Crystal  Symmetry  Method  Density of states within about 0.2 eV of the Fermi level [states/eV per atom]  Spin polarisation near the Fermi level [%]  Largest spin moment on one atom [μB]
Hf3Co3GeSi2  P-62m, No. 189  PBE  0.640  3.68  0.240